| Compound | Symmetry | System | Functional | Remark | Result |
|---|---|---|---|---|---|
| cubic manganese hexafluorozirconate | - | (001) plane strained biaxially by +1%, remaining dimensions unchanged | DFT-PBEsol | without LO-TO splitting | highest zone-center phonon frequency 613 cm⁻¹ |
| tetragonal InLaN₄Sc₂ | P4/mmm | - | PET-MAD-S 1.6 (machine-learned potential) | - | formation energy -1.25 eV per atom |
| trigonal Cd₃MgSe₂Te₂ | P3m1 | - | PET-OMat-S (machine-learned potential) | - | lowest optical phonon at the zone centre (negative if imaginary) 26.75 cm⁻¹; mean lattice thermal conductivity at 300 K 4.054 W/(m K); lattice thermal conductivity across the c axis at 300 K 4.168 W/(m K); lattice thermal conductivity along the c axis at 300 K 3.824 W/(m K); mean lattice thermal conductivity at 300 K with a single isotope of each element 4.120 W/(m K) |
| tetragonal AlOSe₂Y | P4/nmm | - | MACE-MPA-0 (machine-learned potential) | - | lowest optical phonon at the zone centre (negative if imaginary) -114.2 cm⁻¹ |